| compound | symmetry | case | functional | remark | result |
|---|---|---|---|---|---|
| beta-Ga2O3 | C2/m | Ca on Ga's site next to Hf on Ga's site, charge 0, on the Ga site with 6 O at 1.94 to 2.07 Å, atom: O with 2 Ga at 1.86 to 2.02 Å, 1 Hf at 2.09 Å and 1 Ca at 2.35 Å, 2.1 Å from the defect | HSE06 ΔSCF on r2SCAN geometries | such values missed their lab check | O 1s core-level shift relative to the same site in the perfect crystal -0.06 eV; O 1s core-level binding energy shift relative to the average over O sites in the perfect crystal 0.04 eV |
| TiN(111)–orthorhombic Hf<sub>0.5</sub>Zr<sub>0.5</sub>O<sub>2</sub>–TiN(111) sandwich structure with its oxygen content raised by 5.6 atoms/nm² | - | O atom (bonded to 1 Si at 1.65 Å, 1 Zr at 2.11 Å and 1 Hf at 2.12 Å; bonded to the added Si; 3.8 Å into the orthorhombic Hf0.5Zr0.5O2 from the electrode's outer plane that the polarization points away from) at Si on Zr's site (3.2 Å into the orthorhombic Hf0.5Zr0.5O2 from the electrode's outer plane that the polarization points away from) in a stack | PBEsol ΔSCF on r2SCAN geometries | atoms' shifts narrowly missed their lab check; one small model of the interface; the oxide has a head-to-head domain wall | O 1s core-level shift relative to the same atom in the defect-free structure 1.06 eV; initial-state term of ΔE<sub>B</sub>(O 1s) relative to the same atom in the defect-free model 0.43 eV; screening part of the defect-induced O 1s core-level shift (same atom, with vs. without the defect) 0.63 eV |
| La<sub>2</sub>O<sub>3</sub>(0001) (hexagonal phase, clean surface) | - | O atom (bonded to C, and to 3 La of the surface) of intact adsorbed Mo(CO)6, surface coverage 0.83 nm⁻² | HSE06 ΔSCF on r2SCAN+rVV10 geometries | not checked against measurements; a bond of the surface opens; a little less sure, as it converged slowly | core-level O 1s binding-energy shift relative to O bonded to C in gaseous hexacarbonylmolybdenum -4.18 eV |
| argutite (GeO<sub>2</sub>) | - | Ge-site Os (Os<sub>Ge</sub>), charge +2, atom: O with 1 Os at 1.87 Å and 2 Ge at 1.98 Å, 1.9 Å from the defect | HSE06 ΔSCF on r2SCAN geometries | such values missed their lab check | O 1s BE shift vs. pristine crystal 1.29 eV |
| hydroxylated m-HfO<sub>2</sub>(-111) termination (per nm²: 2.3 terminal OH, 2.3 μ-OH, 2.3 H<sub>2</sub>O) | - | O atom (bonded to H and C; accepting an H bond from O, donating an H bond to O) of intact adsorbed hexafluoroacetylacetone (enol), surface coverage 0.76 nm⁻² | r2SCAN ΔSCF on r2SCAN+rVV10 geometries | not checked against measurements; at best metastable, as a reacted form is lower; a bond of the surface opens | O 1s binding energy shift referenced to the O bonded to H and C in gas-phase Hhfac -2.84 eV; initial-state part of the O 1s shift (relative to O bonded to H and C in gaseous Hhfac) -1.76 eV; final-state (screening) part of the O 1s shift (relative to O bonded to H and C in gaseous Hhfac) -1.08 eV |
| amorphous ternary oxide containing indium and zinc in a mole ratio of 5 to 1 | - | O atom (neighbours In at 2.09 Å (which has 5 O), In at 2.21 Å (5 O), In at 2.25 Å (5 O), In at 2.29 Å (6 O); 2.47 Å from the defect) at an O vacancy with one H 3.4 Å away (charge -1; as H on metal; the missing O was bonded to 3 In and 1 Zn; the metals nearest to the vacant site are In at 1.7 Å, In at 2.0 Å, In at 2.4 Å, In at 2.5 Å and Zn at 3.7 Å) | HSE06 ΔSCF on r2SCAN geometries | not checked against measurements; a learned potential made the glass; the structure isn't a minimum in HSE06; it may ionize in a larger cell; metals trap two of the electrons, and in HSE06 such forms are almost never as stable as charge +1; without the cell's charged background, about 0.2 eV higher per unit of positive charge | O 1s core-level shift (CLS) from the mean O binding energy in the pristine film 0.12 eV |
| amorphous oxide with a metal composition of In:Ga:Zn = 2:1:2 | - | O atom (neighbours Ga at 1.87 Å (which has 4 O), In at 2.08 Å (5 O), In at 2.19 Å (6 O); 3.76 Å from the defect) at an O vacancy (charge 0; the missing O was bonded to 2 In, 1 Ga and 1 Zn; nearest metals Zn at 1.5 Å, Ga at 1.6 Å, In at 2.7 Å, In at 2.7 Å and Zn at 3.2 Å) | LAK ΔSCF on r2SCAN geometries | not checked against measurements; a learned potential made the glass | O 1s core-level shift (CLS) from the mean O binding energy in the pristine film 0.03 eV |
| corundum (Al<sub>2</sub>O<sub>3</sub>) | - | Al-site Y complexed with Al-site Ca (Y<sub>Al</sub>–Ca<sub>Al</sub>), charge -1, atom: O with 2 Al at 1.79 to 1.90 Å, 1 Y at 2.04 Å and 1 Ca at 2.23 Å, 2.0 Å from the defect | r2SCAN ΔSCF | such values missed their lab check | O 1s BE shift vs. pristine crystal -1.46 eV; O 1s initial-state CLS vs. defect-free bulk -1.30 eV; screening contribution to the O 1s binding-energy shift with respect to the pristine crystal -0.16 eV |